First-principles data

* CdMg5SSe5 [P3m1]: PET-MAD-S 1.6 (machine-learned potential) (remark: without LO-TO splitting) highest Γ-point phonon frequency 370 cm-1
* Ga$_{2}$CuTi [Cmcm], on the lattice of ScCuGa2: GGA-PBEsol computed band gap 0.00 eV
* Hg$_{2}$PdK$_{2}$Cl$_{8}$ [C2/m], +1.5% biaxial strain in the (100) plane: HSE06 atomic volume 30.1 A^3/atom
* SnTe$_{2}$ [Pa-3], +1.5% biaxial strain in the (111) plane: r²SCAN (remark: doubtful) average DOS within approximately ±0.4 eV of the Fermi level 0.499 states/eV per atom
* Al$_{4}$CuPtCa$_{2}$ [Amm2], on the lattice of Ba2PtCuAl4: SevenNet-l3i5 (machine-learned potential) bulk modulus B 17 GPa
* U$_{2}$N$_{3}$I$_{3}$ [Pm]: r2SCAN+rVV10 E$_{form}$ -1.13 eV/atom
* RbK2Yb3S6 [C2/m]: r²SCAN ρ$_{calc}$ 4.682 g/cm^3, c 7.757 Å, β (conventional cell) 107.4 degrees, mean Rb-site bond distance (CN = 6) 3.247 Å
* InPt$_{6}$Sb [P4/mmm], on the lattice of Ni6InSb: HSE06 average DOS within approximately ±0.2 eV of the Fermi level 0.205 states/eV per atom
* Y3Pt3Sn [Cmcm]: MACE-MPA-0 (machine-learned potential) E$_{form}$ -1.09 eV/atom
* VTi5C6 [C2/m], -0.75% biaxial strain in the (100) plane: MACE-MPA-0 (machine-learned potential) energy difference ΔE with respect to the unstrained lattice 2.058 meV/atom, average in-plane stress (σ$_{xx}$ + σ$_{yy}$)/2 (tensile > 0) -4.477 GPa
* PbAg$_{2}$SSe$_{2}$ [Cmc2$_{1}$]: PET-OMAD-S (machine-learned potential) lowest optical-branch frequency at the BZ center (negative for an imaginary mode) 22.62 cm-1
* BaCa2Ag2Ga2 [R-3m], on the lattice of BaCa2Zn2Ga2: r²SCAN average DOS within approximately ±0.2 eV of the Fermi level 0.772 states/eV per atom
* Ga2Al4Sb3As3 [P3m1]: HSEsol computed minimum direct band gap 0.886 eV
* MoSi$_{3}$C$_{4}$ [Fmm2], Amm2 order: GFN1-xTB (tight binding) computed band gap 0.00 eV
* Au$_{3}$V [P6$_{3}$/mmc]: MACE-MPA-0 (machine-learned potential) (remark: not the ground state) bulk modulus B 132 GPa
* HfZr4Zn5 [P4/mmm]: HSE06 computed band gap 0.00 eV
* Pb$_{6}$SSe$_{4}$Te [P3m1]: PET-OMat-S (machine-learned potential) lowest optical-branch frequency at the BZ center (negative for an imaginary mode) 14.26 cm-1
* RhMnTe [F-43m]: r²SCAN average DOS within approximately ±0.2 eV of the Fermi level 0.436 states/eV per atom, average v$_{F}$ 5.563 10⁵ m/s, electron spin polarization in an energy window around E$_{F}$ 64.47 %, modulus of rigidity (Hill average) 29.23 GPa, E$_{VRH}$ 80.77 GPa, elastic stiffness coefficient c$_{11}$ 145.3 GPa
* C4H6N4O3S2 [P-1]: r2SCAN+D3(BJ) (remark: doubtful) hole effective mass (harmonic mean over directions) 6.071 m_0
* Ag$_{3}$Au$_{2}$ [Immm], +5.4% shear strain between [010] and [100]: r²SCAN average DOS within approximately ±0.2 eV of the Fermi level 0.237 states/eV per atom, energy difference ΔE with respect to the unstrained lattice 6.515 meV/atom, shear stress σ$_{s}$ 2.178 GPa
* NbOBrI$_{2}$ [C2/m]: vdW-DF-C09 hole effective mass (harmonic mean over directions) 1.120 m_0
* CsRbNiH4 [I-4m2]: r²SCAN electron effective mass m* 0.63 m_0
* Cd2SnMgO4 [Imm2]: MACE-MPA-0 (machine-learned potential) E$_{form}$ -1.38 eV/atom
* ScLu$_{2}$O$_{2}$ [I4/mmm]: r²SCAN ρ$_{calc}$ 6.512 g/cm^3, avg. NN distance r$_{NN}$ 2.477 Å, a-axis length 3.733 Å, c 15.62 Å, mean Sc-site bond distance (CN = 20) 4.021 Å